First-principles data

| Crystal | Space group | Case | Theory | Result |
|---|---|---|---|---|
| CuNiPdY3Si3 | P-6, hexagonal | - | PBEsol | average volume per atom 17.2 Å3/atom |
| FePt6Ni | P4/mmm | -2% biaxial strain in the (001) plane | SevenNet-l3i5 (machine-learned potential) | strain energy 10.82 meV/atom; mean in-plane stress (negative in compression) -6.319 GPa |
| IrSi | Pmmn | on the lattice of NiSi | r2SCAN | theoretical electronic band gap 0.00 eV |
| CaBSbO5 | P3_121, trigonal | - | PBEsol | theoretical smallest valence-to-conduction band gap at the same k-point 1.275 eV |